First-principles data

## Al4P3N [P-43m]
PBEsol results
bulk modulus: 104 GPa

## Ga3AlN2P2 [Cm]
PBEsol results
bulk modulus: 120 GPa

## Al4AsP3 [P63mc]
PET-OMat-S (machine-learned potential) results
bulk modulus: 78 GPa

## CoNiCdGe [P4mm]
PBEsol results
bulk modulus: 153 GPa

## ZrSi2GeO8 [P2/m]
PBEsol results
bulk modulus: 254 GPa

## PtPdNi2Si2Ge2 [Pm]
MACE-MPA-0 (machine-learned potential) results
bulk modulus: 140 GPa

## CoNi2Cu [P4mm]
PET-OMat-S (machine-learned potential) results
bulk modulus: 184 GPa

## alpha-tungsten trioxide [P4/nmm]
PBE results
bulk modulus: 156 GPa
experiment: WO3 (P21/c): bulk modulus = 27 GPa